Q: What does r2SCAN+rVV10 give for an O atom (in C5H10O2; bonded to H and C; donating an H bond to O) of reacted tBuCOOH (turned into C6H13O2 (with CH3 from the slab, on Si)) on a-SiO2 carrying 2.1 trimethylsilyloxy groups and 2.1 OH per square nanometre (surface concentration Γ = 0.69 nm⁻²) (remark: one small patch, and a learned potential made the glass; the surface is metastable, as it has a lower form; other products may be lower)?
A: The bond length O-H is 0.97 Å, the bond length O-C is 1.41 Å, the hydrogen-bond length from H to its acceptor (donated to O) is 1.92 Å and the height above the adsorbate-free surface's top heavy atom is -0.4 Å.